DFT results

clean anatase TiO$_{2}$(101), surface Ti atom (bonded to 5 O, and to F of the adsorbate; 0.5 Å below the adsorbate-free surface's top heavy atom; one of 2 alike) beside reacted NF3 (split into NO (with O from the slab, with no bond to the surface) and 3 × F (on Ti)), adsorption density 0.86 nm⁻² by r2SCAN ΔSCF on r2SCAN+rVV10 geometries (remark: its lab check passed, but had no case like this; other products may be lower; less sure for a transition metal in a compound) -> core-level Ti 2p3/2 binding-energy shift (relative to the substrate's own line) 0.27 eV, initial-state part of the Ti 2p3/2 shift (relative to the substrate's own line) -0.06 eV, final-state (screening) part of the Ti 2p3/2 shift (relative to the substrate's own line) 0.33 eV
Si_Al defect near the interface between amorphous Al$_{2}$O$_{3}$ and the amorphous InGaZn$_{4}$O$_{7}$ beneath it, interface 1, depth 0.8 Å into a-Al$_{2}$O$_{3}$, 4 oxygen neighbors by HSE06 (remark: one site in one model; shallow levels aren't counted) -> stable charge across the gap of amorphous InGaZn4O7 1 e
(101) face of alpha-cristobalite SiO$_{2}$ carrying 4.9 hydroxyls per square nanometre as single silanols, surface O atom (bonded to H and Si, and to Hf of the adsorbate; level with the adsorbate-free surface's top heavy atom) beside the adsorbed product of the step O-Hf(OEt)3* → O-HfH(OEt)2* + MeCH=O (earlier: Hf(OEt)4 monomer binds at O-H and loses OEt as EtOH), adsorption density 0.61 nm⁻² by PBEsol ΔSCF on r2SCAN+rVV10 geometries (remark: its lab check passed, but had no case like this; the product may have lower forms) -> core-level O 1s binding energy (from the vacuum level of the adsorbate-free surface, calibrated to one measured line) 539.15 eV, core-level O 1s binding-energy shift (relative to the substrate's own line) 1.21 eV
TaB$_{2}$ in P6/mmm, no. 191, vacancy-mediated vanadium diffusion, replacing tantalum, with a tantalum-site vacancy as its partner by optB86b-vdW on r2SCAN geometries (remark: not checked against measurements; activation energies built on it missed their lab check) -> migration barrier (within the (001) plane) 5.53 eV, upper bound on the migration barrier (in all three dimensions) 8.14 eV, top of the highest hop in which the guest moves (above the lowest guest-vacancy pair) 4.15 eV
Si2H6 adsorbed on Ru/Si-terminated CsCl-type RuSi(110) precovered with 13.4 O per nm², 0.97 nm² cell by rev-vdW-DF2 (remark: this method missed its lab check on clean surfaces; the surface itself rearranges; it may split as it lands; an adsorbate has partly split; the layer has a lower arrangement that the search missed; may include a further rebuilding of the surface; it binds differently on the clean surface) -> change in adsorption energy from the clean surface (positive if weaker) 2.45 eV
the reaction H2O2* → 2 OH* on Rh(111) precovered with 3.0 PF3 per nm², 1.01 nm² cell by harmonic transition-state theory on RPBE//rev-vdW-DF2 (remark: any barrier to entering the layer is left out) -> log10 of the reaction probability per collision from the gas (300 °C, if the layer doesn't block it) -5.2
monolayer graphene in vacuum, one impact of a neutral 25 eV Cl atom, incidence along the surface normal, lateral distance 1.10 Å to one C at the top and 1.11 Å to another C at the top, slab temperature 0 K by r2SCAN molecular dynamics (remark: one trajectory, not a mean) -> greatest depth of the Cl (below the host's highest atom, negative above it) -0.49 Å, closest approach of the projectile to any C atom 1.51 Å, greatest recoil energy of any of the slab's C atoms 2.42 eV
the reaction Ni(CH2CHCH2)(Cp)* → Ni(cyclo[CCHCHCHCH])(CH2CHCH2)* + H* on Si-terminated NiSi2(111) precovered with 2.6 N(CH3)2 per nm², 1.15 nm² cell by harmonic transition-state theory on optB88-vdW//rev-vdW-DF2 (remark: the same calculation in rev-vdW-DF2 missed its lab check on clean surfaces' barriers; may be too fast, as any rise to the separated fragments isn't counted) -> log10 of the forward rate constant in s⁻¹ (200 °C) 1.6, log10 of the forward rate constant in s⁻¹ (300 °C) 3.6, log10 of the forward rate constant in s⁻¹ (400 °C) 5.0, log10 of the reaction probability per collision from the gas (300 °C, if the layer doesn't block it) -2.4
HfB2 in P6/mmm, Ir migration by the vacancy mechanism, on Hf's site, paired with a vacancy of Hf by r2SCAN (remark: not checked against measurements; may not be converged with the cell's size) -> solute-vacancy binding energy (positive if they attract) 0.52 eV
clean Ru(0001) surface, C atom (in C14H18Ru; bonded to 2 H and 2 C; one of 2 alike) of reacted Ru(EtCp)2 (rearranged), adsorption density 0.99 nm⁻² by r2SCAN on r2SCAN+rVV10 geometries (remark: other products may be lower) -> Bader charge of C (ground state) 0.09 e
F/Si(100)-(2×1) (1 ML, one F per dimer atom), surface F atom (bonded to Si of the adsorbate; 0.1 Å above the adsorbate-free surface's top heavy atom) beside reacted Si2H6 (split into H4Si (with no bond to the surface) and FH2Si (with F from the slab, on Si)), adsorption density 0.85 nm⁻² by HSE06 ΔSCF on r2SCAN+rVV10 geometries (remark: its lab check passed, but had no case like this; other products may be lower) -> core-level F 1s binding energy (from the vacuum level of the adsorbate-free surface, calibrated to one measured line) 691.88 eV
AlN, lithium substituting for aluminum neighboring oxygen substituting for nitrogen, charge +1, spin 1, about Cs symmetry, nucleus: Al with 4 N at 1.87 to 1.89 Å, 1.89 Å from the atom with the most spin, mean of 2 alike, the lower in isotropic coupling's size of 2 such by HSE06 -> quadrupole coupling eQVzz/h of ²⁷Al 3.81 MHz, field-gradient asymmetry η 0.40, net spin on the atom (in its Voronoi cell) -0.001 electrons, net s spin on the atom (in its PAW sphere) -0.003 electrons, net p spin on the atom (in its PAW sphere) -0.005 electrons, net d spin on the atom (in its PAW sphere) 0.004 electrons
La-V co-doped m-HfO$_{2}$ (P21/c), 9.38 cat% La and 9.38 cat% V, fully relaxed, single Hf$_{26}$La$_{3}$V$_{3}$O$_{64}$ SQS by r2SCAN+rVV10 (remark: not checked against measurements) -> Hill bulk modulus 154 GPa, Hill shear modulus 74 GPa
InGaZnO$_{4}$ (amorphous, quench rate = 3 K/ps), In atom (bonded to 6 O; 3.91 Å from the defect) at an O vacancy holding one H (charge +1; as H on metal; the missing O was bonded to 1 In, 1 Ga and 1 Zn; nearest metals Zn at 1.8 Å, In at 2.0 Å, Ga at 2.5 Å, Ga at 3.3 Å and In at 3.7 Å) by HSE06 on r2SCAN geometries (remark: such values missed their lab check, which had only other elements; a learned potential made the glass; the sign means little, as η is near 1) -> quadrupole coupling C_Q of ¹¹⁵In 85 MHz
amorphous Ga-Zn-O with Ga:Zn = 2:1, Zn atom (bonded to 4 O; 3.41 Å from the defect) at an O vacancy (charge +2; the missing O was bonded to 2 Ga and 1 Zn; nearest metals Ga at 2.3 Å, Ga at 2.5 Å, Ga at 2.6 Å, Zn at 3.1 Å and Ga at 3.4 Å) by r2SCAN (remark: such values missed their lab check; a learned potential made the glass) -> quadrupole coupling C_Q of ⁶⁷Zn 10.3 MHz, field-gradient asymmetry η 0.89
aq. reaction producing SiF(OH)(GeH$_{3}$)(SiH$_{3}$) + GeH$_{4}$ from HF + Si(OH)(GeH$_{3}$)$_{2}$(SiH$_{3}$), undissociated species, c = 1 mol/L, pure H2O as implicit solvent only by LC-ωPBE-D3(BJ)/SMD//B3LYP-D4 (remark: checked against only a few measurements; the continuum hydrates HF too weakly) -> Gibbs energy of reaction at 25 °C -107.9 kJ/mol
amorphous Ga-Zn oxide (Ga:Zn = 1:2), Ga atom (with a share of the trapped electrons; neighbours O at 1.92, 1.92 and 1.98 Å; nearest metal Zn at 2.62 Å; 3.78 Å from the defect) at an O vacancy holding one H (charge -1; as H on metal; the missing O was bonded to 4 Zn; nearest metals Zn at 1.7 Å, Zn at 2.0 Å, Zn at 2.3 Å, Zn at 2.7 Å and Zn at 3.3 Å) by HSE06 on r2SCAN geometries (remark: such values missed their lab check; a learned potential made the glass; it may ionize in a larger cell; metals trap two of the electrons, and in HSE06 such forms are almost never as stable as charge +1; includes a lasting rearrangement of the glass) -> quadrupole coupling C_Q of ⁷¹Ga -23.3 MHz, field-gradient asymmetry η 0.61
H-decorated Pt_Si near the interface of a HfO$_{2}$/SiO$_{2}$ stack on Si$_{0.75}$Ge$_{0.25}$(001) strained to the Si lattice, 3.1 Å into Si$_{0.75}$Ge$_{0.25}$ from interface 1 (top (001) face of Si$_{0.75}$Ge$_{0.25}$, in contact with SiO$_{2}$) by TASK (remark: one site in one model; shallow levels aren't counted) -> stable charge with the Fermi level at the VBM of Si0.75Ge0.25 0.00 e, stable charge with the Fermi level at the CBM of Si0.75Ge0.25 -1 e
elementary step CH$_{3}$CH$_{2}$NCH$_{2}$* + * → CH$_{2}$CH$_{2}$NCH$_{2}$* + H* on Ni$_{2}$Al$_{3}$(10-11) with Al termination by optB88-vdW//rev-vdW-DF2 (remark: the same calculation in rev-vdW-DF2 missed its lab check) -> activation barrier from the adsorbed reactant 1.71 eV, energy of the transition state relative to the gas-phase reactant -0.94 eV
fluorite CaF$_{2}$, lanthanum substituting for calcium neighboring oxygen substituting for fluorine, most favourable atomic arrangement for each defect charge by DD-r2SCAN (remark: the supercell may bias an open shell's anisotropy; not checked against measurements) -> slope of the formation energy with tensile biaxial strain in the (001) plane (charge +1, Fermi level at the valence band top, minimum over orientations) -150 meV/%, slope of the formation energy with tensile biaxial strain in the (001) plane (charge +1, Fermi level at the valence band top, maximum over orientations) -87 meV/%, slope of the formation energy with tensile strain under uniaxial stress along [110] (charge +1, Fermi level at the valence band top, minimum over orientations) -42 meV/%, slope of the formation energy with tensile strain under uniaxial stress along [110] (charge +1, Fermi level at the valence band top, maximum over orientations) -24 meV/%
Ge(110), with one H on each top Ge atom, etch step (*Ge)(*GeH)2Ge• + CH3Cl(g) → (*Ge)(*GeH)2GeCl + CH3(g) (the dangling bond taking Cl from CH3Cl), 1.36 nm² cell by r2SCAN+rVV10 (remark: its k-points omit Γ, so the gap may be too wide) -> lowest unoccupied level of the slab (after the step, with any gaseous product gone, relative to vacuum) -3.07 eV
elementary step MoO$_{2}$F$_{2}$* → MoOF$_{2}$* + O* on B-covered Mo(110) with 23.2 preadsorbed B atoms per nm², in-plane cell area 1.12 nm² by optB88-vdW//rev-vdW-DF2 (remark: the same calculation in rev-vdW-DF2 missed its lab check on clean surfaces' barriers) -> activation barrier from the adsorbed reactant 0.68 eV
alpha-Al$_{2}$O$_{3}$, nickel substituting for aluminum, spin magnetic moments of 0 and 1 μB in charge states +1 and 0, respectively by HISS + one-dimensional multiphonon theory with HSE06 coupling (remark: the carrier changes its orbital on the way; other routes probably dominate; such values missed their lab check badly, and real capture can be far faster) -> direct multiphonon capture cross-section at 300 K (hole capture at charge 0) 7.7e-18 cm²
GaAs in F-43m, no. 216, substitutional Ni on the Ga site at the Ga-core vacancy-type Frank partial, (111) stacking fault bounded by a 1/3⟨111⟩ partial running along ⟨110⟩, minimum-energy core found, linear defect density 1 per 16.0 Å by HSE06 on r2SCAN geometries (remark: not checked against measurements) -> most stable charge state (at the core, Fermi level at mid-gap) 0.00 e, most stable charge state (in the bulk, Fermi level at mid-gap) -1 e, transition level above the bulk valence band (0/-2, at the core) 0.73 eV, transition level above the bulk valence band (0/-1, in the bulk) 0.11 eV, transition level above the bulk valence band (-1/-2, in the bulk) 1.26 eV